Calculated properties

Q: What does PBEsol on HSE06 geometries give for substitutional nitrogen on the arsenic site neighboring antisite gallium on the arsenic sublattice (N<sub>As</sub>–Ga<sub>As</sub>) in zinc-blende gallium(III) arsenide (defect charge -1, electron spin 1/2, point symmetry ~C1)?
A: The net spin on all the As atoms is 0.44 electrons, the net spin on all the Ga atoms is 0.56 electrons and the net spin on all the N atoms is 0.00 electrons.